HSEsol predicts that the (11-20) surface plane of Cl6IrNaRb2 (P-3m1) (film thickness 10.5 Å) has an EA of 3.06 eV.
PBEsol gives the (1 1 0) surface plane of CrH6Rb3 (Fm-3m) (film thickness 6.2 Å) an EA of 1.34 eV.